DFT results

According to HSE06, a N interstitial (Nᵢ) in beta-silicon nitride (net spin 1 μB at charge 0 and 0 μB at charge -1, in a metastable form at charge -1) (remark: such values missed their lab check) has a luminescence band width at 0 K for capture of an electron by the defect with charge 0 of 0.67 eV and a luminescence band width at 0 K for capture of a hole by the defect with charge -1 of 0.68 eV.
At the HSE06 level, a Nb interstitial defect (Nbᵢ) in silicon (net spin 1 μB at charge 0 and 0 μB at charge -1) (remark: such values missed their lab check) shows a luminescence band width at 0 K for capture of a hole by the defect with charge -1 of 0.11 eV.
At the HISS level, interstitial Au in monoclinic HfO2 in P21/c (net spin 0 μB at charge +1 and 1 μB at charge 0) (remark: one charge is never the lowest (negative U); the host also self-traps holes; such values missed their lab check) shows a luminescence band width at 0 K for capture of a hole by the defect with charge 0 of 0.53 eV.
At the HISS level, a W interstitial defect (Wᵢ) in 4H-silicon carbide (net spin 0 μB at charge +2 and 1 μB at charge +1) (remark: such values missed their lab check) shows a luminescence band width at 0 K for capture of an electron by the defect with charge +2 of 0.32 eV and a luminescence band width at 0 K for capture of a hole by the defect with charge +1 of 0.30 eV.
At the DD-r2SCAN level, a Re atom occupying a Ga lattice site (ReGa) in gallium nitride (net spin 1 μB at charge +1 and 0 μB at charge 0) (remark: such values missed their lab check) shows a luminescence band width at 0 K for capture of a hole by the defect with charge 0 of 0.38 eV.
According to DD-r2SCAN, an Os atom occupying a Si lattice site (OsSi) in alpha-quartz silica (net spin 2 μB at charge -2 and 3 μB at charge -3) (remark: a lower electronic state was found; an unsure charge correction; such values missed their lab check) has a luminescence band width at 0 K for capture of a hole by the defect with charge -3 of 0.59 eV.